{"formula": "SrZn2N2", "sg": "P-3m1", "case": "gap: own, wavelength: 589, thickness: 500", "xc": "r2SCAN", "theoretical optical absorption edge minus bandgap [eV]": 0.03, "theoretical Kane energy at the minimum direct band gap [eV]": 4.44, "optical constant n at 589 nm": 2.76, "optical birefringence at 589 nm": 0.080}